amorphous Ga-Zn oxide (Ga:Zn = 1:5), O atom (neighbours Ga at 1.81 Å (which has 4 O), Zn at 1.95 Å (4 O), Zn at 1.95 Å (4 O); 3.18 Å from the defect) at an O vacancy holding one H (charge +1; as H on metal; the missing O was bonded to 1 Ga and 3 Zn; nearest metals Zn at 1.7 Å, Zn at 2.1 Å, Zn at 2.2 Å, Ga at 3.0 Å and Zn at 3.4 Å) | HSE06 on r²SCAN geometries (remark: such values missed their lab check; a learned potential made the glass; the sign means little, as η is near 1) | quadrupole coupling C_Q of ¹⁷O: -5.59 MHz | field-gradient asymmetry η: 0.99
hydroxylated α-Al2O3(0001), with 15.3 bridging OH per nm², ordered monolayer of the aminosilane C10H16F9NSi (O-H* + R-SiMe2(NMe2) → O-SiMe2R* + HNMe2, R = 1H,1H,2H,2H-perfluorohexyl), 2.56 molecules per nm², 2 per cell | rev-vdW-DF2 | number of gauche bonds in the tails: 0 per cell | mean number of bonds to the surface: 1 per molecule | mean bond length from the molecule's Si to the surface's O: 1.67 Å
interstitial O near the interface of Al2O3 on GaN(0001), 3.8 Å into the amorphous Al2O3 from interface 1, the Ga face, (0001), of GaN against Al2O3, bonded to 2 Al + 1 O at charge 0, bonded to 3 Al at charge -2, Fermi level at the VBM of GaN, against O2 molecules | r2SCAN (remark: one site in one model; not checked against measurements) | formation energy (charge 0): 0.50 eV | formation energy (charge -1): 1.07 eV | formation energy (charge -2): 1.38 eV
wurtzite GaN, Ga-site vacancy next to a Mn atom occupying a Ga lattice site (V$_\text{Ga}$–Mn$_\text{Ga}$), charge +1, spin 2, about C1 symmetry, nucleus: N with 3 Ga at 1.93 Å, 5.13 Å from the atom with the most spin | HSE06 (remark: a state with opposed spins is lower; the ground state is unsure) | principal ¹⁴N hyperfine value (smallest in size): -0.24 MHz | principal ¹⁴N hyperfine value (middle in size): -0.35 MHz | principal ¹⁴N hyperfine value (largest in size): 28.0 MHz | core-polarization part of the isotropic ¹⁴N hyperfine coupling: -9.61 MHz
amorphous Ga-Zn-O with Ga:Zn = 2:1, O atom (bonded to 2 Ga and 1 Zn; 2.66 Å from the defect) at an O vacancy with one H 3.6 Å away (charge -1; as H on metal; the missing O was bonded to 2 Ga and 1 Zn; the metals nearest to the vacant site are Ga at 1.5 Å, Ga at 1.6 Å, Zn at 2.1 Å, Ga at 3.2 Å and Ga at 3.2 Å) | LAK on r²SCAN geometries (remark: such values missed their lab check; a learned potential made the glass; metals trap two of the electrons; includes a lasting rearrangement of the glass) | quadrupole coupling C_Q of ¹⁷O: 4.18 MHz
zinc blende CdTe [F-43m], Si atom occupying a Cd lattice site (Si$_\text{Cd}$), chemical potentials referenced to the elemental phases | HSE06 (remark: not checked against measurements) | formation energy with Fermi level in mid gap: 2.21 eV | most stable charge with Fermi level in mid gap: 2 e | formation energy with Fermi level at valence band top (charge +2): 0.63 eV | formation energy with Fermi level at valence band top (charge +1): 1.64 eV | formation energy with Fermi level at valence band top (charge 0): 2.77 eV
initially bare rutile TiO2(110), after replacing 0.9 O per nm² by S, reaction O(surface) + H2S(g) → S(surface) + H2O(g), 1.15 nm² cell | RPBE//r²SCAN+rVV10 (remark: not checked against measurements; sensitive to the slab's thickness) | mean reaction energy (from zero up to this coverage): 0.79 eV
diffusion of the pair of substitutional Cu and a vacancy on Si sites along the coincidence interface of tetragonal MoSi2(110) with Ti-terminated TiN(111), matched at 4:9 surface cells, rotated by 0.1°, TiN strained by 0.9% and 0.6% | RPBE (remark: the same calculation in r2SCAN missed its lab check; an idealized interface) | migration barrier (along [-111]): 1.66 eV | migration barrier (in the plane, perpendicular to [-111]): 1.66 eV | migration barrier in the easiest direction minus the bulk's: 1.17 eV | migration barrier in the easiest direction minus the bulk's, plus the segregation energy: 0.11 eV